DFT results

compound & symmetry & theory & calculated minimum direct band gap [eV] \\
\hline
BiHfO5Y & P21/c & r2SCAN+rVV10 & 3.37 \\
MnO8S2 & P-3 & r2SCAN+U+rVV10 & 1.66 \\